First-principles data

Within r²SCAN, La<sub>4</sub>AuIn<sub>3</sub> (P4/mmm) is found to have a reflectance (450 nm) of 57 %, a reflectance (550 nm) of 62 %, a reflectance (633 nm) of 61 % and a reflectance (650 nm) of 60 %. Within r²SCAN, La8Co3Rh (Cm) is found to have a field gradient Vzz (Rh) of 3.47 ×10²¹ V/m² and a field gradient's asymmetry (Rh) of 0.09. Within r²SCAN, VRhPd (Cmcm) is found to have a log moment slope with log volume of 6.17 and a hydrostatic bulk modulus of 216 GPa. SrCaRhCu (Amm2) was studied in r²SCAN, where its mean Bader basin volume (Sr) equals 21.2 Å³, its mean Bader basin volume (Ca) equals 16.1 Å³, its mean Bader basin volume (Rh) equals 34.7 Å³ and its mean Bader basin volume (Cu) equals 27.0 Å³. Within r²SCAN, ScPd<sub>7</sub>Ge<sub>2</sub> (I4/mmm) is found to have an absorption of a small sphere in water (400 to 700 nm) of 14 μm²/μm³ and an absorption of a small sphere in water (700 to 1350 nm) of 5.2 μm²/μm³. Co<sub>2</sub>RuGa<sub>4</sub> (I4/mmm) was studied in r²SCAN, where its field gradient Vzz (Co) equals 1.95 ×10²¹ V/m², its field gradient's asymmetry (Co) equals 0.74, its quadrupole coupling size (Co) equals 19.8 MHz, its highest NQR line (Co) equals 4.00 MHz, its field gradient Vzz (Ru) equals -0.93 ×10²¹ V/m² and its field gradient's asymmetry (Ru) equals 0.00. Within r²SCAN, AgTi2(AsO4)3 (R-3c) is found to have an energy above hull of 0.0 meV/atom, a cohesive energy of 4.95 eV/atom and a density of 4.01 g/cm³. Within r²SCAN, MoB<sub>3</sub> (R-3m) is found to have an interband ε2 (3 eV) of 23 and an interband ε2 (5 eV) of 9.3. Ca<sub>2</sub>AgAl (P4/mmm) was studied in r²SCAN, where its absorption of a small sphere in water (400 to 700 nm) equals 30 μm²/μm³ and its absorption of a small sphere in water (700 to 1350 nm) equals 8.9 μm²/μm³. Ba<sub>2</sub>ThMg<sub>2</sub>Bi<sub>4</sub> (C2/m) was studied in r²SCAN+rVV10, where its electrons per atom (filled shells, Ba 5p) equals 6.0, its band centre from the valence band top (filled shells, Ba 5p) equals -14.21 eV, its electrons per atom (filled shells, Th 6d) equals 2.6, its electrons per atom (filled shells, Th 5f) equals 0.5, its band centre from the valence band top (filled shells, Th 5f) equals -1.19 eV and its electrons per atom (filled shells, Bi 6s) equals 1.8. Within r²SCAN+U+rVV10, SrCa<sub>2</sub>MnBr<sub>8</sub> (P2/m) is found to have a Neel temperature of 0.93 K, a mean field temperature of 1.4 K, a Curie Weiss temperature of -1.6 K and a magnon bandwidth of 0.16 meV. La4YSn3 (I4/mcm) was studied in r²SCAN (remark: metallic, and in good metals electrons carry most of the heat), where its bulk over shear modulus equals 2.55, its longitudinal sound speed equals 3.44 km/s, its transverse sound speed equals 1.75 km/s, its mean sound speed equals 1.96 km/s, its Debye temperature equals 184 K and its minimum lattice thermal conductivity equals 0.38 W/(m K).